DFT results

rev-vdW-DF2 gives WSnS2Se2 (P3m1) an electronic density of states near the Fermi level (within about 0.2 eV) of 0.287 states/eV per atom. PBE gives O4TiV (I-4m2, #119) (biaxially strained by +2.25% in the (110) plane, cell otherwise fixed) an electronic density of states near the Fermi level (within about 0.2 eV) of 0.541 states/eV per atom, a spin polarisation near the Fermi level of 97.65 % and a maximum local spin moment of 0.985 μB. r2SCAN predicts that C2GeSi2Sn (Imm2, #44) (ε = +1% along [010], all other strain components zero) has an electronic density of states near the Fermi level (within about 0.2 eV) of 0.245 states/eV per atom. SCAN predicts that CSi4Sn (P3m1, #156) ((0001) biaxial strain, ε = +0.8%) (remark: doubtful) has an electronic density of states near the Fermi level (within about 0.2 eV) of 0.146 states/eV per atom.